When a Nb(Ti) center (site 2 of 3) in TiSiC2 (P3m1) (1 in 9) is calculated with MACE-MPA-0 (machine-learned potential), the ΔE_sub is 0.39 eV.